DFT results

Sn₅S₄Se₆ (space group No. 156), neutral V_Se center (site 2 of 6), pure-element reservoirs, 45-atom supercell
functional: rVV10
remark: doubtful: it relaxed to a cell whose proportions differ from the given one's by over 8%
formation energy: 0.93 eV

Ti3AlC (space group Cmcm), neutral Ti vacancy (15-fold site), 30-atom cell, from the pure elements
functional: MS-PBEl
remark: doubtful: it includes the strain energy of another functional's geometry
formation energy: 4.33 eV

Y₈PSe₄S₃ (space group No. 166), neutral V_S center, pure-element reservoirs, 32-atom supercell
functional: r²SCAN
formation energy: 4.86 eV

Y₅SiSe₅ (space group No. 2), neutral V_Y center (site 3 of 3), pure-element reservoirs, 33-atom supercell
functional: r²SCAN+rVV10
remark: doubtful: it includes the strain energy of another functional's geometry
formation energy: 4.30 eV

In2AlP3 (space group C2221), neutral In-on-Al antisite, 24-atom cell, from the pure elements
functional: HSE06
remark: doubtful: it includes the strain energy of another functional's geometry
formation energy: 0.88 eV

Al₂Ga₂TeSe₃ (space group No. 156), neutral V_Al center (site 2 of 4), pure-element reservoirs, 48-atom supercell
functional: HSE06+D3(BJ)
remark: doubtful: it includes the strain energy of another functional's geometry
formation energy: 3.52 eV

V14WMo (space group Cmmm), neutral V vacancy (site 5 of 6), 32-atom cell, from the pure elements
functional: HSE06
remark: doubtful: it includes the strain energy of another functional's geometry
formation energy: 3.23 eV

SnPt₃La₂ (space group No. 194), neutral V_Pt center (next to 3 Pt), pure-element reservoirs, 36-atom supercell
functional: r²SCAN
formation energy: 1.46 eV

Ba₃SiCl₂ (space group No. 71), neutral V_Cl center, pure-element reservoirs, 30-atom supercell
functional: r²SCAN+rVV10
formation energy: 4.87 eV

CrTiC (space group No. 160), neutral V_Cr center, pure-element reservoirs, 36-atom supercell
functional: r²SCAN+rVV10
formation energy: 2.03 eV

TaNbSn (space group I4mm), neutral Ta vacancy, 27-atom cell, from the pure elements
functional: r²SCAN+SOC
formation energy: 1.88 eV

Pd₈Pt₄Ba (space group No. 12), neutral Ptᵢ center, pure-element reservoirs, 26-atom supercell
functional: r²SCAN
formation energy: 1.90 eV